Simulation summary

An O atom (bonded to 1 In and 2 Ga; to 2 In and 2 Ga without the defect; 3.24 Å from the defect) at an O vacancy holding one H (charge +1; as H on metal; the missing O was bonded to 2 In and 1 Ga; nearest metals In at 2.0 Å, In at 2.1 Å, Ga at 3.0 Å, In at 3.3 Å and Zn at 3.3 Å) in amorphous In-Ga-Zn oxide (In:Ga:Zn = 1:2:1) was studied in DFT-r2SCAN (remark: not checked against measurements; a learned potential made the glass; without the cell's charged background, about 0.2 eV higher per unit of positive charge; with the core hole its sign may differ), where its initial-state O 1s core-level shift (CLS) from the mean O binding energy in the defect-free film equals 0.29 eV and its ΔEB(O 1s, initial state) with respect to the same site in the defect-free cell equals -0.40 eV.

The reaction 1/2 S2(g) → S(surface) on initially bare NiAl(110), after adsorbing 17.3 S per nm² (0.92 nm² cell) was studied in RPBE//r2SCAN+rVV10 (remark: r2SCAN+rVV10 missed its lab check; a rebuilt layer, which a real surface needn't reach; r2SCAN+rVV10's magnetism here may be an artefact), where its mean reaction energy between zero coverage and this coverage equals -1.38 eV and its mean energy of reaction for raising the coverage from 13.0 per nm² to this value equals -1.26 eV.